| Crystal | Symmetry | System | Method | Remark | Result |
|---|---|---|---|---|---|
| monoclinic HfO2 | P21/c | N on O's site next to S on O's site | HSE06 | a level of N_O–S_O may be missing | binding energy (positive if they attract) (N_O(-1) + S_O(+2) → N_O–S_O(+1)) 1.91 eV; binding energy (positive if they attract) (N_O(-1) + S_O(0) → N_O–S_O(-1)) 0.13 eV |
| m-ZrO2 | - | complex of a chlorine dopant on an oxygen site and a nitrogen dopant on an oxygen site | HSE06 | Cl_O–N_O(+6) may not be converged | binding energy (positive if they attract) (Cl_O(+1) + N_O(+5) → Cl_O–N_O(+6)) 0.05 eV |
| quartz (SiO2) | P3221 | complex of an aluminum dopant on a silicon site and fluorine in an interstitial position | r²SCAN | Al_Si–F_i can rearrange into a lower defect; F_i can rearrange into a lower defect | binding energy (positive if they attract) (Al_Si(-1) + F_i(0) → Al_Si–F_i(-1)) 0.43 eV; binding energy (positive if they attract) (Al_Si(-1) + F_i(-1) → Al_Si–F_i(-2)) -1.03 eV |